1. NH$_{2}$/NH-terminated β-Si$_{3}$N$_{4}$(0001) (6.0 NH$_{2}$ nm⁻², 6.0 NH nm⁻²), band of the wag of NH2 bonded to Hf and Si (one mode per cell) at the reacting site after the step N-Hf(NH2)(NEtMe)2* + NH3 → N-Hf(NH2)2(NEtMe)* + HNEtMe (earlier: Hf(NEtMe)4 binds at N-H and loses NEtMe as HNEtMe, then NH3 replaces the grafted group's NEtMe with NH2, releasing HNEtMe), 1.5 nm² cell: r2SCAN+rVV10 (remark: such values missed their lab check in r2SCAN+rVV10; the product may have lower forms) harm. freq. 816 1/cm